Simulation summary

formula; space group; system; theory; result
Nd-Au-Al compound NdAuAl; P6_3/mmc; -; PBEsol; "D_calc 9.406 g cm⁻³; average distance from each atom to its closest neighbor 2.832 Å; length of lattice vector a 4.591 Å; c 7.121 Å; average Al-site bond length (3 nearest neighbors) 2.651 Å"
AlGa2NAs2; P3m1; -; r²SCAN; "D_calc 4.976 g cm⁻³; average distance from each atom to its closest neighbor 2.198 Å; length of lattice vector a 3.713 Å; c 9.231 Å; average N-site bond length (4 nearest neighbors) 2.135 Å"
WTaSe2Te2; P3m1; -; PBE+D3(BJ); "D_calc 9.517 g cm⁻³; average distance from each atom to its closest neighbor 2.630 Å; length of lattice vector a 3.455 Å; c 13.13 Å; average Ta-site bond length (6 nearest neighbors) 2.678 Å"
niobium selenide (Nb2Se5); I4/mmm; at 6 GPa; PBEsol; "D_calc 5.626 g cm⁻³; average distance from each atom to its closest neighbor 2.470 Å; shortest Se nearest-neighbour distance 2.459 Å; longest Se–neighbour distance in the first coordination sphere 2.542 Å; ΔV/V -37.13 %"